Relaxed structures from a DFT study of Si on Hf's site near the interface of amorphous HfO2 on amorphous InGaZn4O7

They can include metastable forms and reference structures, such as a clean host or a free molecule. Learned potentials proposed many of the starting structures, and made any amorphous part.

A periodic cell (Ga11Hf39In11O157SiZn44, charge -1, net moment 1 μB), relaxed in r2SCAN:
263
Lattice="11 0 0 0 11 0 0 0 26.5684" pbc="T T T"
O 4.369 8.595 0.185
O 10.921 7.084 0.56
O 2.938 6.467 0.676
O 9.712 9.47 0.837
In 1.476 2.464 0.857
O 6.766 8.942 0.898
Zn 0.178 10.737 1.034
Zn 7.332 7.078 1.093
O 6.166 5.517 1.302
Zn 5.907 1.742 1.411
O 1.314 4.435 1.48
Zn 2.841 8.328 1.5
O 5.142 10.937 1.539
O 1.823 9.903 1.621
In 7.989 10.473 1.575
O 10.875 1.522 2.013
Zn 4.422 5.98 1.962
Zn 3.315 0 2.202
Zn 10.173 7.914 2.178
O 7.811 1.394 2.319
O 2.639 1.811 2.479
Zn 5.537 9.095 2.5
O 5.437 3.182 2.586
O 8.928 4.08 2.625
Zn 6.949 4.326 2.659
Ga 9.317 2.314 2.756
O 8.431 7.207 2.753
O 4.253 7.749 2.889
Zn 1.49 5.117 3.231
O 3.474 5.353 3.596
O 0.134 6.459 3.634
O 7.061 9.9 3.568
Zn 1.001 1.779 3.723
In 3.762 3.158 3.734
O 10.274 9.115 3.892
O 4.013 10.516 4.04
In 9.084 5.652 4.084
Zn 5.815 0.192 4.368
O 1.739 3.464 4.435
Zn 8.218 8.62 4.421
O 9.975 1.823 4.493
O 7.138 4.815 4.589
Ga 3.639 6.97 4.606
O 2.215 8.289 4.574
Zn 10.163 10.885 4.691
Ga 0.427 7.903 4.752
O 5.051 1.99 5.025
O 1.28 0.225 5.094
Ga 2.755 9.962 5.188
Zn 6.407 3.287 5.417
O 8.331 7.135 5.637
O 5.091 7.297 5.692
O 10.093 4.89 5.834
Zn 1.082 4.607 5.912
Zn 9.588 3.002 6.086
Zn 6.582 6.068 6.059
O 8.935 10.332 6.091
O 2.419 6.021 6.223
O 6.035 10.779 6.378
O 0.141 7.883 6.567
Ga 1.209 1.259 6.659
O 7.794 2.341 6.708
Zn 5.41 8.915 6.683
Zn 4.689 1.242 6.762
O 5.392 4.408 6.83
Ga 7.72 0.432 6.912
O 0.473 2.905 6.918
O 3.316 9.392 6.901
In 9.532 6.488 7.289
Zn 10.218 9.5 7.345
O 2.881 1.024 7.406
Zn 3.751 5.199 7.409
Zn 2.047 7.602 7.512
O 0.173 0.186 7.747
O 7.704 5.413 7.876
O 6.405 8.256 8.279
In 6.622 3.54 8.354
O 5.246 1.917 8.523
Ga 2.713 10.366 8.503
O 7.76 0.186 8.735
Zn 0.691 3.796 8.698
O 10.775 5.513 8.726
O 9.442 8.297 8.724
O 2.658 4.038 8.822
O 3.547 6.804 8.766
O 1.555 8.957 8.91
Zn 3.352 2.26 9.248
Zn 4.685 8.259 9.34
Ga 0.323 0.821 9.485
In 6.792 6.347 9.482
Zn 5.809 0.419 9.577
O 4.265 10.139 9.625
O 10.807 2.51 9.849
In 7.753 9.245 9.768
O 2.131 0.676 9.868
O 5.382 4.822 9.965
O 7.401 3.046 10.335
In 3.314 5.42 10.35
In 10.958 8.791 10.268
Zn 8.263 1.278 10.38
O 10.213 10.732 10.399
Ga 10.342 5.824 10.458
O 8.469 6.054 10.808
O 6.167 7.89 10.761
O 4.07 2.067 11.125
O 6.921 10.856 11.096
O 0.576 7.026 11.17
Zn 5.63 3.307 11.319
O 8.954 8.758 11.496
Zn 8.429 4.213 11.567
In 3.497 10.919 11.595
O 10.446 4.494 11.737
Zn 10.819 2.591 11.804
O 2.292 4.579 12.02
O 3.785 6.836 11.987
O 1.737 9.827 12.063
O 9.139 1.513 12.154
Zn 2.213 7.979 12.184
Zn 9.374 10.532 12.199
Ga 5.287 7.849 12.375
Zn 2.733 2.667 12.457
Zn 8.301 7.238 12.496
O 4.744 9.541 12.716
Zn 0.605 5.549 13.019
Zn 6.348 10.66 12.98
O 5.253 4.037 13.089
O 1.003 1.881 13.169
O 8.149 4.012 13.443
Zn 3.639 5.18 13.366
O 3.791 0.825 13.541
O 6.493 7.074 13.541
O 6.532 1.54 13.592
Zn 1.038 10.901 13.567
Ga 8.251 2.21 13.658
O 9.616 6.602 13.764
O 1.492 7.319 13.82
O 10.287 9.976 13.829
Zn 6.604 5.013 14.12
Zn 10.715 8.125 14.166
O 7.331 9.622 14.329
O 3.087 3.208 14.42
Hf 4.907 2.281 14.561
O 0.2 4.476 14.714
O 9.234 1.407 14.942
Hf 1.181 2.825 15.115
O 3.347 5.849 15.112
Zn 3.753 10.526 15.083
O 1.781 0.006 15.392
Hf 8.899 10.393 15.388
Hf 9.628 5.582 15.594
O 7.579 5.963 15.59
Hf 6.879 7.903 15.561
O 3.87 8.691 15.703
O 5.442 3.923 15.85
Hf 2.269 7.462 15.765
O 0.19 7.154 15.972
O 4.896 0.938 16.071
O 8.752 8.378 16.098
O 8.563 3.939 16.277
O 0.02 2.159 16.516
O 10.56 10.136 16.586
O 7.763 0.478 16.669
Hf 3.687 4.748 16.777
O 2.197 3.425 16.856
O 5.68 6.662 16.893
Si 1.165 10.498 16.859
O 6.148 9.209 16.973
Hf 9.012 2.143 17.087
O 1.67 8.961 17.166
Hf 6.817 4.74 17.36
O 3.062 6.604 17.536
O 9.597 6.149 17.556
Hf 5.975 0.188 17.658
Hf 10.344 8.088 17.651
Hf 4.617 8.086 17.843
O 1.624 0.598 17.939
O 7.363 2.877 18.256
O 10.301 3.678 18.407
O 4.899 4.379 18.374
O 9.936 1.113 18.548
Hf 0.857 2.415 18.462
O 4.511 10.024 18.655
O 8.613 8.624 18.821
O 7.471 5.811 18.962
O 10.93 9.499 19.01
O 5.085 1.599 19.137
O 7.319 0.185 19.171
O 0.408 6.959 19.332
O 2.189 3.931 19.367
Hf 9.401 5.163 19.398
O 5.473 7.575 19.667
Hf 9.261 10.592 19.682
Hf 4.141 3.341 19.995
Hf 7.538 7.697 20.206
Hf 7.142 2.011 20.273
Hf 4.275 0.018 20.401
Hf 1.633 5.645 20.357
O 0.543 2.066 20.539
O 8.495 3.673 20.539
Hf 1.027 8.851 20.494
O 2.321 10.411 20.507
O 2.645 7.527 20.678
O 10.802 4.795 20.918
O 8.853 1.134 20.971
O 3.276 1.733 21.029
O 8.913 6.529 21.014
O 5.816 3.422 21.099
O 3.559 5.087 21.212
O 8.277 9.496 21.3
O 10.839 10.421 21.258
O 6.005 0.586 21.433
Hf 9.927 2.73 21.637
Hf 4.584 7.348 21.57
O 4.613 9.461 21.726
Hf 1.528 0.814 21.814
O 6.576 8.013 22.117
O 10.946 7.965 22.106
O 1.368 5.895 22.43
O 5.706 5.868 22.588
Hf 10.067 5.967 22.63
Hf 6.412 10.083 22.682
O 7.777 2.489 22.775
Hf 9.74 9.783 22.863
O 10.827 1.261 22.992
O 1.751 3.279 22.981
Hf 6.509 4.044 22.972
O 1.74 9.659 22.975
Hf 2.996 4.69 23.186
O 10.239 3.951 23.289
O 3.571 7.269 23.354
O 8.172 5.437 23.457
Hf 1.54 7.698 23.487
O 8.164 10.784 23.619
O 2.376 0.989 23.741
O 4.62 3.459 23.663
O 8.845 8.073 23.704
Hf 6.996 7.066 24.023
O 5.657 0.552 24.238
Hf 0.508 2.509 24.509
O 10.95 6.684 24.538
O 5.948 8.859 24.497
Hf 7.726 1.481 24.676
O 10.752 9.6 24.681
Hf 4.026 1.855 24.86
O 2.463 5.669 24.897
Hf 1.819 10.419 24.932
O 7.152 3.554 25.031
Zn 9.082 4.083 24.987
O 9.508 2.043 25.163
O 5.549 6.073 25.223
O 2.136 8.412 25.304
Hf 3.896 7.169 25.486
O 2.366 2.902 25.593
Hf 9.812 8.046 25.655
O 10.935 4.094 25.802
O 3.609 10.994 25.776
O 8.123 7.006 25.873
O 0.809 0.841 26.029
Hf 5.513 10.159 26.081
Zn 5.867 4.367 26.276
O 7.21 0.386 26.351
O 5.057 2.567 26.395
Hf 1.083 5.617 26.432

A periodic cell (Ga11Hf39In11O157SiZn44, charge +2), relaxed in r2SCAN:
263
Lattice="11 0 0 0 11 0 0 0 26.5684" pbc="T T T"
O 4.37 8.537 0.239
O 10.915 7.007 0.598
O 2.926 6.422 0.703
O 9.729 9.404 0.836
In 1.514 2.378 0.85
O 6.774 8.882 0.92
Zn 0.219 10.664 0.993
Zn 7.325 7.017 1.128
O 6.174 5.445 1.305
Zn 5.926 1.69 1.437
O 1.363 4.351 1.493
O 5.158 10.889 1.544
Zn 2.84 8.28 1.557
In 8.006 10.419 1.568
O 1.817 9.846 1.71
O 10.907 1.457 1.987
Zn 4.442 5.935 1.977
Zn 10.207 7.886 2.211
Zn 3.333 10.942 2.22
O 7.849 1.348 2.282
O 2.668 1.758 2.484
Zn 5.55 9.056 2.529
O 5.481 3.121 2.627
O 8.962 4.035 2.623
Ga 9.355 2.267 2.725
Zn 6.987 4.276 2.655
O 8.456 7.166 2.765
O 4.274 7.698 2.915
Zn 1.52 5.073 3.233
O 3.499 5.311 3.617
O 7.085 9.873 3.579
Zn 1.025 1.735 3.713
In 3.78 3.115 3.733
O 0.174 6.425 3.653
O 10.292 9.077 3.917
In 9.123 5.609 4.079
O 4.054 10.47 4.055
Zn 5.843 0.165 4.384
O 1.768 3.416 4.446
Zn 8.237 8.572 4.4
O 10.009 1.79 4.473
O 7.178 4.786 4.587
Ga 3.659 6.933 4.626
O 2.243 8.262 4.608
Zn 10.189 10.855 4.69
Ga 0.457 7.874 4.772
O 5.067 1.96 5.043
O 1.317 0.205 5.111
Ga 2.783 9.939 5.199
Zn 6.417 3.266 5.389
O 8.359 7.111 5.641
O 5.109 7.277 5.719
O 10.125 4.866 5.837
Zn 1.115 4.58 5.907
Zn 6.612 6.053 6.03
Zn 9.621 2.975 6.062
O 8.987 10.351 6.124
O 2.441 6.003 6.234
O 6.072 10.769 6.399
O 0.169 7.875 6.591
Ga 1.247 1.248 6.663
O 7.822 2.338 6.705
Zn 5.444 8.907 6.675
Zn 4.72 1.223 6.78
O 5.427 4.408 6.819
Ga 7.753 0.431 6.927
O 0.496 2.884 6.924
O 3.34 9.401 6.925
In 9.565 6.475 7.276
O 2.914 1.045 7.437
Zn 3.793 5.205 7.401
Zn 10.247 9.494 7.363
Zn 2.077 7.61 7.521
O 0.26 0.149 7.778
O 7.739 5.416 7.885
In 6.664 3.551 8.324
O 6.446 8.283 8.289
O 5.285 1.937 8.527
Ga 2.728 10.382 8.518
Zn 0.719 3.811 8.688
O 10.827 5.543 8.709
O 3.604 6.833 8.748
O 7.799 0.199 8.752
O 2.687 4.065 8.835
O 9.477 8.31 8.769
O 1.614 8.948 8.961
Zn 3.385 2.282 9.238
Zn 4.712 8.307 9.331
In 6.806 6.391 9.447
Ga 0.355 0.843 9.493
Zn 5.842 0.441 9.581
O 4.29 10.174 9.643
O 10.809 2.526 9.822
In 7.803 9.275 9.799
O 2.158 0.701 9.897
O 5.409 4.87 9.948
O 7.428 3.068 10.302
In 3.346 5.477 10.331
In 0.001 8.834 10.291
Zn 8.308 1.305 10.379
Ga 10.366 5.88 10.424
O 10.252 10.768 10.438
O 8.491 6.112 10.774
O 6.21 7.928 10.764
O 4.109 2.099 11.128
O 6.954 10.894 11.104
O 0.592 7.056 11.198
Zn 5.661 3.353 11.277
Zn 8.458 4.248 11.493
O 9.007 8.816 11.56
In 3.496 10.972 11.601
O 10.464 4.531 11.677
Zn 10.844 2.638 11.774
O 2.325 4.655 11.999
O 3.789 6.927 11.981
O 1.746 9.863 12.1
O 9.167 1.561 12.161
Zn 9.415 10.591 12.244
Zn 2.198 8.01 12.251
Zn 2.78 2.756 12.426
Ga 5.3 7.937 12.357
Zn 8.303 7.254 12.454
O 4.755 9.62 12.733
O 5.266 4.101 13.034
Zn 0.624 5.569 12.965
Zn 6.34 10.76 12.96
O 1.069 1.934 13.097
Zn 3.673 5.267 13.339
O 8.187 4.102 13.376
O 6.519 7.2 13.535
Zn 1.042 10.981 13.526
O 3.783 0.894 13.569
O 6.586 1.614 13.624
Ga 8.306 2.312 13.663
O 9.642 6.642 13.743
O 1.382 7.436 13.893
O 10.313 10.091 13.962
Zn 6.614 5.072 14.063
Zn 10.606 8.214 14.175
O 7.361 9.738 14.323
O 3.124 3.328 14.425
Hf 4.948 2.368 14.548
O 0.225 4.399 14.582
O 9.344 1.504 14.919
O 3.369 6.032 15.046
Hf 1.247 2.777 15.082
Zn 3.688 10.677 15.137
O 1.614 0.374 15.424
Hf 8.816 10.56 15.385
Hf 9.673 5.501 15.462
O 7.634 6.032 15.467
Hf 7.022 7.976 15.522
O 5.513 4.045 15.778
Hf 2.148 7.515 15.8
O 3.598 8.933 15.951
O 4.849 1.055 16.077
O 8.511 3.893 16.058
O 8.935 8.549 16.08
O 0.199 6.796 16.179
O 7.689 0.71 16.592
O 0.055 2.357 16.591
Hf 3.751 4.843 16.651
O 1.028 9.128 16.74
O 2.285 3.486 16.831
O 5.795 6.783 16.836
O 6.154 9.303 16.849
Si 1.072 10.761 16.868
O 10.337 10.857 17.046
Hf 9.012 2.306 17.064
Hf 6.949 4.939 17.301
O 9.172 5.965 17.476
O 3.095 6.719 17.492
Hf 5.963 0.255 17.626
Hf 10.296 7.825 17.788
Hf 4.647 8.163 17.778
O 1.689 0.677 18.02
O 9.987 0.676 18.223
O 7.48 3.071 18.274
O 4.958 4.531 18.252
Hf 1 2.606 18.427
O 10.166 3.488 18.53
O 4.504 10.082 18.644
O 8.558 8.497 18.827
O 7.339 0.143 19.1
O 5.197 1.675 19.07
O 7.342 5.819 19.119
O 0.107 6.479 19.137
O 10.976 9.213 19.165
O 2.21 4.064 19.329
Hf 9.313 5.121 19.451
O 5.365 7.59 19.647
Hf 9.191 10.358 19.779
Hf 4.251 3.549 19.884
Hf 7.146 2.012 20.227
Hf 7.423 7.59 20.223
Hf 4.311 0.11 20.374
O 0.555 2.178 20.424
Hf 1.524 5.664 20.397
O 9 1.249 20.559
O 2.473 7.558 20.622
O 8.384 3.753 20.709
O 2.314 10.717 20.681
Hf 1.138 9.121 20.826
O 3.435 1.965 20.892
O 5.839 3.453 21.045
O 10.727 4.728 20.989
O 8.863 6.51 21.047
O 3.579 5.204 21.137
O 8.107 9.447 21.29
O 6.026 0.575 21.4
O 10.594 10.368 21.352
Hf 4.497 7.297 21.54
Hf 9.917 2.76 21.614
O 4.567 9.466 21.652
Hf 1.737 1.348 21.829
O 10.928 7.831 22.129
O 6.459 7.894 22.138
O 1.391 5.781 22.459
O 5.561 5.738 22.649
O 7.8 2.319 22.703
Hf 9.965 5.926 22.687
Hf 6.313 10.02 22.677
O 10.946 1.421 22.906
O 1.925 3.221 22.921
Hf 6.569 3.946 22.918
O 1.721 9.434 22.928
Hf 9.649 9.543 22.919
Hf 3.174 4.735 23.171
O 3.531 7.174 23.344
O 10.228 3.936 23.357
O 8.077 5.35 23.438
Hf 1.479 7.525 23.561
O 8.13 10.646 23.606
O 2.541 0.838 23.659
O 4.673 3.362 23.655
O 8.801 7.857 23.688
Hf 6.889 6.957 24.05
O 5.658 0.473 24.219
Hf 0.473 2.517 24.54
O 5.881 8.77 24.505
O 10.903 6.566 24.607
Hf 7.739 1.364 24.657
O 10.724 9.463 24.66
Hf 1.843 10.345 24.842
Hf 4.047 1.792 24.869
O 2.452 5.602 24.9
O 7.171 3.438 25.001
O 9.529 1.931 25.135
Zn 9.064 3.987 25.06
O 5.489 5.986 25.265
O 2.139 8.362 25.32
Hf 3.87 7.138 25.533
O 2.351 2.821 25.562
Hf 9.779 7.939 25.72
O 3.603 10.915 25.776
O 10.897 4.02 25.881
O 8.081 6.92 25.887
O 0.831 0.745 25.955
Hf 5.504 10.091 26.109
O 7.225 0.293 26.325
Zn 5.881 4.282 26.271
O 5.068 2.496 26.416
Hf 1.086 5.544 26.469

A periodic cell (Ga11Hf39In11O157SiZn44, charge +1, net moment 1 μB), relaxed in r2SCAN:
263
Lattice="11 0 0 0 11 0 0 0 26.5684" pbc="T T T"
O 4.351 8.561 0.228
O 10.961 7.085 0.506
O 2.97 6.437 0.646
O 9.729 9.453 0.809
In 1.454 2.447 0.889
O 6.732 8.924 0.962
Zn 0.196 10.714 1.032
Zn 7.35 7.079 1.064
O 6.183 5.516 1.289
Zn 5.916 1.748 1.463
O 1.3 4.431 1.47
Zn 2.829 8.284 1.503
In 8 10.443 1.56
O 5.146 10.942 1.581
O 1.818 9.865 1.651
O 10.865 1.496 2.027
Zn 4.428 5.968 1.961
Zn 10.188 7.883 2.141
Zn 3.303 10.975 2.221
O 7.816 1.372 2.28
O 2.629 1.789 2.502
O 5.441 3.185 2.64
O 8.921 4.06 2.642
Zn 5.534 9.073 2.569
Zn 6.947 4.341 2.664
O 8.448 7.188 2.738
Ga 9.306 2.293 2.763
O 4.243 7.724 2.914
Zn 1.484 5.109 3.222
O 3.464 5.34 3.604
O 0.131 6.454 3.632
O 7.068 9.903 3.594
Zn 0.988 1.758 3.744
In 3.742 3.147 3.748
O 10.26 9.108 3.893
In 9.085 5.638 4.086
O 4.01 10.484 4.061
Zn 5.803 0.176 4.394
O 1.72 3.456 4.437
Zn 8.224 8.592 4.396
O 9.956 1.802 4.504
O 7.136 4.802 4.607
Ga 3.631 6.954 4.619
O 2.205 8.27 4.612
Zn 10.144 10.866 4.712
Ga 0.411 7.898 4.754
O 1.278 0.216 5.118
O 5.024 1.972 5.052
Ga 2.746 9.946 5.211
Zn 6.376 3.279 5.408
O 8.322 7.124 5.635
O 5.074 7.284 5.719
O 10.079 4.875 5.84
Zn 1.067 4.595 5.918
Zn 9.571 2.988 6.092
Zn 6.57 6.06 6.058
O 8.944 10.34 6.139
O 2.402 5.998 6.257
O 6.025 10.771 6.404
O 0.12 7.871 6.571
Ga 1.199 1.244 6.684
O 7.773 2.332 6.727
Zn 5.398 8.908 6.698
Zn 4.67 1.223 6.79
O 5.364 4.393 6.843
Ga 7.709 0.421 6.942
O 0.46 2.889 6.923
O 3.304 9.395 6.931
In 9.517 6.482 7.287
O 2.866 1.028 7.449
Zn 3.728 5.182 7.448
Zn 10.214 9.479 7.387
Zn 2.023 7.588 7.526
O 0.197 0.148 7.776
O 7.679 5.406 7.882
O 6.396 8.258 8.297
In 6.588 3.531 8.353
Ga 2.68 10.358 8.535
O 5.227 1.901 8.553
Zn 0.675 3.779 8.71
O 10.781 5.516 8.703
O 7.74 0.167 8.764
O 3.54 6.806 8.792
O 9.445 8.274 8.767
O 2.641 4.033 8.877
O 1.538 8.934 8.933
Zn 3.335 2.244 9.278
Zn 4.667 8.274 9.356
Ga 0.298 0.802 9.508
In 6.762 6.345 9.476
Zn 5.781 0.396 9.606
O 4.232 10.139 9.657
O 10.738 2.484 9.807
In 7.756 9.224 9.8
O 2.104 0.669 9.912
O 5.348 4.832 9.983
O 7.344 3.046 10.322
In 10.984 8.789 10.344
Zn 8.21 1.281 10.381
In 3.293 5.459 10.39
Ga 10.319 5.83 10.424
O 10.203 10.71 10.439
O 8.447 6.061 10.789
O 6.134 7.865 10.763
O 6.896 10.832 11.123
O 4.057 2.036 11.177
O 0.549 6.992 11.223
Zn 5.592 3.327 11.344
Zn 8.396 4.201 11.523
O 8.948 8.731 11.533
O 10.391 4.462 11.652
In 3.456 10.904 11.655
Zn 10.739 2.567 11.771
O 2.241 4.634 12.014
O 1.699 9.764 12.049
O 9.053 1.519 12.147
O 3.759 6.826 12.091
Zn 9.279 10.534 12.203
Zn 2.178 7.933 12.335
Zn 2.642 2.721 12.355
Ga 5.287 7.835 12.389
Zn 8.355 7.172 12.51
O 4.722 9.516 12.71
O 0.995 1.829 13.024
Zn 0.497 5.514 12.986
Zn 6.255 10.708 13.009
O 5.196 4.057 13.111
O 8.123 4.054 13.405
Zn 3.534 5.148 13.472
Zn 0.948 10.893 13.456
O 6.529 7.103 13.551
O 3.773 0.726 13.661
O 6.506 1.58 13.653
Ga 8.24 2.267 13.704
O 9.688 6.507 13.79
O 10.241 9.994 13.846
O 1.383 7.422 13.992
Zn 6.562 5.018 14.122
O 2.989 3.17 14.295
Zn 10.562 8.135 14.331
O 7.342 9.642 14.277
O 0.184 4.278 14.533
Hf 4.842 2.328 14.576
O 9.439 1.484 14.833
Hf 1.151 2.629 15.085
O 3.252 5.817 15.24
Zn 3.557 10.623 15.267
Hf 8.842 10.57 15.292
O 1.401 0.361 15.371
Hf 9.668 5.303 15.544
O 7.661 5.947 15.506
Hf 7.069 7.937 15.503
O 5.395 3.973 15.87
Hf 2.111 7.388 15.895
O 9.01 8.461 15.947
O 3.535 8.867 16.068
O 4.756 1.024 16.155
O 8.451 3.745 16.157
O 7.556 0.782 16.348
O 0.222 6.603 16.267
O 0.846 9.051 16.573
O 10.9 2.661 16.703
O 2.33 3.209 16.756
O 5.832 6.773 16.845
O 6.209 9.303 16.798
Si 0.759 10.694 16.786
Hf 3.666 4.703 16.926
O 10.116 10.925 16.857
Hf 8.986 2.061 17.19
Hf 6.947 4.927 17.328
Hf 5.991 0.28 17.564
O 9.202 5.902 17.556
O 3.13 6.663 17.653
Hf 10.258 7.839 17.713
Hf 4.702 8.142 17.768
O 1.538 0.567 17.888
O 5.072 4.404 18.366
Hf 1.023 2.467 18.451
O 7.856 3.336 18.519
O 4.623 10.082 18.573
O 10.866 4.244 18.69
O 8.558 8.555 18.657
O 10.109 1.583 18.846
O 7.657 0.523 18.873
O 10.933 9.464 18.868
O 5.285 1.631 19.122
O 2.468 4.013 19.147
O 7.31 5.905 19.14
O 0.498 7.039 19.254
Hf 9.091 4.949 19.53
Hf 9.412 10.676 19.592
O 5.498 7.746 19.666
Hf 4.308 3.357 19.978
Hf 1.666 5.633 20.226
Hf 7.583 7.728 20.189
Hf 4.371 10.982 20.341
Hf 1.071 8.849 20.401
O 2.421 10.374 20.385
Hf 7.256 1.974 20.498
O 0.908 2.119 20.546
O 2.661 7.509 20.673
O 10.87 4.722 20.83
O 8.555 3.613 20.945
O 3.474 1.686 21.029
O 8.961 6.47 20.983
O 8.993 1.069 21.102
O 5.914 3.478 21.102
O 8.602 9.411 21.051
O 3.593 5.081 21.162
O 10.996 10.464 21.167
O 6.175 0.37 21.284
Hf 4.625 7.367 21.523
Hf 10.251 2.66 21.577
Hf 1.717 0.72 21.82
O 4.534 9.482 21.781
O 0.014 8.002 22.033
O 6.647 8.154 22.123
O 1.362 5.884 22.341
O 5.82 5.925 22.494
Hf 10.106 5.972 22.63
Hf 9.759 9.785 22.728
O 7.382 2.245 22.78
O 10.986 1.244 22.935
O 1.842 9.693 22.935
Hf 6.205 10.105 22.852
O 1.813 3.293 23.023
Hf 6.548 4.058 23.023
Hf 3.034 4.735 23.137
O 10.298 3.916 23.215
O 3.603 7.199 23.296
Hf 1.597 7.713 23.406
O 8.224 5.41 23.513
O 8.104 10.654 23.549
O 8.942 8.004 23.591
O 4.646 3.512 23.7
O 2.465 0.988 23.761
Hf 7.053 7.093 23.972
O 5.584 0.494 24.271
Hf 0.573 2.493 24.505
O 0.017 6.682 24.484
Hf 7.733 1.405 24.649
O 5.816 8.769 24.558
O 10.797 9.599 24.589
Hf 4.029 1.909 24.919
Zn 9.136 4.035 24.946
O 2.509 5.67 24.871
Hf 1.853 10.416 24.924
O 9.541 1.978 25.005
O 7.23 3.498 25.033
O 5.606 6.025 25.155
O 2.207 8.413 25.233
Hf 3.963 7.166 25.447
Hf 9.876 8.064 25.589
O 2.385 2.902 25.654
O 10.951 4.071 25.768
O 8.132 7.133 25.833
O 3.594 0.03 25.857
O 0.819 0.83 26.023
Hf 5.463 10.138 26.169
O 7.222 0.3 26.308
Zn 5.934 4.366 26.255
O 5.133 2.566 26.421
Hf 1.126 5.602 26.401
